First-principles data

| crystal | symmetry | system | functional | volume [Å³ per atom] |
|---|---|---|---|---|
| BeAg₂SiS₄ | C2 | I-4 order | DFT (r2SCAN) | 19 |